HISS predicts that the point defect Va<sub>Hf</sub> in monoclinic HfO<sub>2</sub> (spin-polarized, total moment 1 μB at charge state -1 and 0 μB at charge state -2, not the lowest-energy structure but a metastable one at charge state -2) (remark: one charge is never the lowest (negative U); one vibration describes it poorly; such values missed their lab check) has a Huang–Rhys factor in charge state -1, starting from the geometry of charge state -2 of 86, a ħΩ (charge -1, -1/-2 configuration coordinate) of 20 meV, a Huang–Rhys factor in charge state -2, starting from the geometry of charge state -1 of 63, a ħΩ (charge -2, -1/-2 configuration coordinate) of 30 meV and an emission linewidth at 0 K for electron capture by the -1 charge state of 0.49 eV.
HSE06 hybrid DFT gives the point defect Mg<sub>Si</sub> in α-quartz SiO<sub>2</sub> (net spin moment: 0 μB for charge 0, 1 μB for charge -1) (remark: it has rearranged away from the named sites; a lower electronic state was found; one vibration describes it poorly; such values missed their lab check) a Huang–Rhys factor in charge state 0, starting from the geometry of charge state -1 of 42, a ħΩ (charge 0, 0/-1 configuration coordinate) of 46 meV, a Huang–Rhys factor in charge state -1, starting from the geometry of charge state 0 of 180 and a ħΩ (charge -1, 0/-1 configuration coordinate) of 30 meV.